DFT results

When the etch step (*C)3Si• + ClF3(g) → (*C)3SiF + ClF2(g) (the dangling bond taking F from ClF3) on 4H-SiC(0001), with one H on each top Si atom (0.98 nm² cell) is calculated with r2SCAN+rVV10 (remark: this method missed its lab check on barriers; no saddle was found; on the hexagonally stacked one of this polytype's two terraces; semilocal DFT tends to lower or remove radicals' barriers), the activation energy Ea referenced to the path's starting point is 0.00 eV.
When B on Mg's site next to B on Mg's site in MgO (Fm-3m) (charge -1, C2v symmetry, local vibrational mode: the 3rd highest of 5, shared by the defect's B and B) is calculated with r²SCAN, the displacement angle θ relative to ⟨110⟩ (other B of the two in the defect) is 10 degrees.
When a freestanding NW (wire axis ∥ [100], D = 0.94 nm) of zirconium trialuminide (Al3Zr) (I4/mmm, No. 139) (D0₂₃ structure, repeat unit Al12Zr4 (16 atoms), 300 K, transport along the nanowire axis) is calculated with PBEsol on rescaled r2SCAN geometries (remark: not checked against measurements; its moments gain little, and may vanish with more k-points), the ballistic conductance is 6.07 G₀, the area-specific ballistic conductance G_bal/A is 0.687 ×10¹⁵ S/m², the ballistic conductance per unit area relative to bulk is 1.56, the (σ/τ)/(σ/τ)_bulk at equal constant τ is 0.667 and the percentage of ballistic conductance carried by majority-spin electrons is 57 %.
We ran optB86b-vdW on r2SCAN geometries on Pd on Ti's site in RuTi (Pm-3m) (remark: not checked against measurements; may not be converged with the cell's size) and found that its solution energy of Pd relative to bulk Pd and bulk Ti is 2.00 eV.